Computed values

* FeRh₂In intermetallic in R-3m, (0001) plane strained biaxially by +2%: hybrid DFT (HSE06) (remark: not the ground state) density of states within about 0.4 eV of the Fermi level 0.355 states/eV per atom, highest zone-centre vibration of the computed cell 211.6 cm⁻¹, largest spin moment on one atom 3.814 μB, energy relative to the unstrained cell 11.86 meV/atom, mean in-plane stress, positive in tension 6.289 GPa
* AsGa₆N₂P₃ in P3m1, (0001) plane strained biaxially by +2%: DFT (LDA) density of states within about 0.4 eV of the Fermi level 0.062 states/eV per atom, energy relative to the unstrained cell 8.696 meV/atom, mean in-plane stress, positive in tension 3.953 GPa
* Ti₄NbV₃Si₄ (titanium niobium vanadium silicide) in I-42m: DFT (PBEsol) density of states within about 0.4 eV of the Fermi level 0.610 states/eV per atom, elastic constant C11 348.4 GPa, elastic constant C12 45.97 GPa, elastic constant C13 86.46 GPa, elastic constant C33 365.6 GPa, elastic constant C44 91.00 GPa
* Mg₆Ga₂N (magnesium gallium nitride) in Fm-3m: AM05 density of states within about 0.4 eV of the Fermi level 0.393 states/eV per atom, highest zone-centre vibration of the computed cell 482.9 cm⁻¹
* Rh₉Sb₂Ti in P-3m1: DFT (PBEsol) density of states within about 0.4 eV of the Fermi level 0.752 states/eV per atom, shear modulus (Hill average) 115.6 GPa, Young's modulus (Hill average) 299.2 GPa, elastic constant C11 419.8 GPa, elastic constant C12 166.7 GPa, elastic constant C13 142.8 GPa
* A15 Mo3Sn in Pm-3n: hybrid DFT (HSE06) density of states within about 0.4 eV of the Fermi level 0.424 states/eV per atom
* SSeV in P3m1: r²SCAN+D3(BJ)+SOC density of states within about 0.4 eV of the Fermi level 0.249 states/eV per atom, largest spin moment on one atom 1.066 μB, largest orbital moment on one atom, in size 0.009 μB
* Sr6Mg3ZnCu2 in Cmmm: DFT (PBEsol) density of states within about 0.4 eV of the Fermi level 0.805 states/eV per atom, shear modulus (Hill average) 16.06 GPa, Young's modulus (Hill average) 39.90 GPa, highest zone-centre vibration of the computed cell 169.6 cm⁻¹, energy of mixing from Sr2MgZn and Sr2MgCu in the P4/mmm structure 3.102 meV/atom, Poisson's ratio (Hill average) 0.242
* Re2SSe3 in P-3m1: vdW-DF-cx density of states within about 0.4 eV of the Fermi level 0.579 states/eV per atom
* BaSr2Ca3 in P4/mmm: HSE12s density of states within about 0.4 eV of the Fermi level 1.283 states/eV per atom
* AsGa₆P₂Sb₃ in C2/m, cell parameters taken from In₆AsP₂Sb₃: DFT (PBEsol) density of states within about 0.4 eV of the Fermi level 0.438 states/eV per atom
* Ti2VC3 in P4/mmm: HISS density of states within about 0.4 eV of the Fermi level 0.234 states/eV per atom
* InGa3PSb3 in R3m: DFT (PBEsol) density of states within about 0.4 eV of the Fermi level 0.070 states/eV per atom, shear modulus (Hill average) 29.88 GPa, Young's modulus (Hill average) 75.78 GPa, elastic constant C11 97.53 GPa, elastic constant C12 33.35 GPa, elastic constant C13 30.67 GPa
* Sr₂CdAgIn₂ intermetallic in Cm: DFT (r2SCAN) density of states within about 0.4 eV of the Fermi level 0.396 states/eV per atom, highest zone-centre vibration of the computed cell 149.6 cm⁻¹, energy of mixing from SrAgIn and SrCdIn in the Imm2 structure -5.502 meV/atom
* La₂PdIrIn₄ intermetallic in Amm2: DFT (r2SCAN) density of states within about 0.4 eV of the Fermi level 0.566 states/eV per atom, highest zone-centre vibration of the computed cell 151.2 cm⁻¹, energy of mixing from LaIrIn2 and LaPdIn2 in the Cmcm structure 7.241 meV/atom
* ZrNbN₂ (zirconium niobium nitride) in P-6: optB86b-vdW density of states within about 0.4 eV of the Fermi level 0.434 states/eV per atom
* TiAl3 in I4/mmm, on the lattice of CrAl3: rSCAN density of states within about 0.4 eV of the Fermi level 0.488 states/eV per atom
* TaV₂C₃ (tantalum vanadium carbide) in P4/nmm: DFT (LDA) density of states within about 0.4 eV of the Fermi level 0.519 states/eV per atom
* FeCoS₂ (iron cobalt sulfide) in P-4m2: vdW-DF-cx density of states within about 0.4 eV of the Fermi level 0.563 states/eV per atom, highest zone-centre vibration of the computed cell 421.4 cm⁻¹
* YZr₄O₉ (yttrium zirconium oxide) in P1, at a pressure of 2.5 GPa: MS-PBEl density of states within about 0.4 eV of the Fermi level 0.283 states/eV per atom
* ordered Ba₀.₂₅Ca₀.₇₅Pb₂ in R32: rev-vdW-DF2 density of states within about 0.4 eV of the Fermi level 0.497 states/eV per atom
* GaO₈PV₂ in C2/m: WC density of states within about 0.4 eV of the Fermi level 0.384 states/eV per atom, spin polarisation near the Fermi level 97.37 %, largest spin moment on one atom 0.913 μB
* AsB₅N₂Sb₂ in Cm: hybrid DFT (HSE06) density of states within about 0.4 eV of the Fermi level 0.035 states/eV per atom
* W2Zr2S7Se in P3m1: rVV10 density of states within about 0.4 eV of the Fermi level 0.289 states/eV per atom, shear modulus (Hill average) 21.31 GPa, Young's modulus (Hill average) 55.93 GPa, elastic constant C11 150.4 GPa, elastic constant C12 65.32 GPa, elastic constant C13 11.25 GPa
* Zr2PS2 in C2/m: HSE06+D3(BJ) density of states within about 0.4 eV of the Fermi level 0.263 states/eV per atom
* L12 Pt3Fe in Pm-3m: DFT (r2SCAN) density of states within about 0.4 eV of the Fermi level 0.793 states/eV per atom, spin polarisation near the Fermi level -31.63 %, highest zone-centre vibration of the computed cell 216.4 cm⁻¹, largest spin moment on one atom 3.583 μB; vs expt.: ordered moment 3.3 μB (Cu3Au type, for Fe, atomically ordered, neutron diffraction)
* Ir₃Ge (iridium germanide) in I4/mcm: DFT (r2SCAN) density of states within about 0.4 eV of the Fermi level 0.573 states/eV per atom, highest zone-centre vibration of the computed cell 290.7 cm⁻¹
* Zr₂CrMn₂Fe intermetallic in C2/m: PBEsol+SOC (remark: doubtful) density of states within about 0.4 eV of the Fermi level 1.016 states/eV per atom, largest spin moment on one atom 1.988 μB, largest orbital moment on one atom, in size 0.038 μB
* W₃Te₄ (tungsten telluride) in P6₃/m: DFT (r2SCAN) density of states within about 0.4 eV of the Fermi level 0.563 states/eV per atom
* CaGe₂P₂ in C2/m: r²SCAN+rVV10 density of states within about 0.4 eV of the Fermi level 0.088 states/eV per atom
* ScAlB₄ (scandium aluminum boride) in P6/mmm, superlattice with 1/1 periodicity: mBEEF density of states within about 0.4 eV of the Fermi level 0.176 states/eV per atom
* TaMo₂C₃ (tantalum molybdenum carbide) in P-6m2: DFT (PBEsol) density of states within about 0.4 eV of the Fermi level 0.399 states/eV per atom